Within G0W0 with spin-orbit coupling, Ba3BiO5 [C2/m] is found to have a calculated band-gap energy of 0.98 eV.